Simulation summary

formula & space group & case & theory & remark & result \\
\hline
InAlNbSe$_{5}$ & C2/m & - & r2SCAN+rVV10 & - & theoretical density 5.38 g/cm3; formation energy with respect to competing phases 90 meV/atom; cohesive energy 4.15 eV per atom; DOS(E$_{F}$) 0.20 per eV per atom \\
LiZnIn3Bi4 & P-42m & - & r2SCAN+rVV10 & - & theoretical density 7.08 g/cm3; formation energy with respect to competing phases 28 meV/atom; cohesive energy 2.48 eV per atom; DOS(E$_{F}$) 0.03 per eV per atom \\
Ag$_{2}$MnSe$_{3}$S & Pc & - & r2SCAN+rVV10 & - & theoretical density 5.75 g/cm3; formation energy with respect to competing phases 28 meV/atom; cohesive energy 3.35 eV per atom; DOS(E$_{F}$) 0.27 per eV per atom \\
Cu$_{2}$MgGeSe$_{4}$ & Pmn2$_{1}$ & light: sun, lifetime: 1, gap: HSE06, bands: semilocal & AMSET (on r2SCAN's bands) & - & electron drift mobility in the PV cell 1118.1 cm²/(V s); hole mobility μ$_{p}$ in the solar cell 92.7 cm²/(V s) \\
Ag2Cu2O2(SeO3) & P-1 & - & r2SCAN+rVV10 & - & formation energy from the elements -0.62 eV per atom \\
Sn$_{3}$S$_{5}$ & Pnma & - & r2SCAN+rVV10 & - & volume per atom 24.7 A^3/atom \\
Li$_{2}$FeO$_{3}$ & C2/m & - & r2SCAN+U & - & theoretical density 3.88 g/cm3; formation energy with respect to competing phases 24 meV/atom \\
LiCaCu3Os3O12 & R-3 & - & r2SCAN+U & the magnetic order is undecided & maximum local moment m$_{max}$ 1.14 μB; μ_0M_s 0.22 T; absolute DOS spin polarization at E$_{F}$ 40 % \\